Calculated properties

1. lanthanum cadmium platinum oxide (La₂CdPtO₆) (R-3, No. 148), +2.4% uniaxial strain along [1-100]: TM computed minimum direct band gap 1.961 eV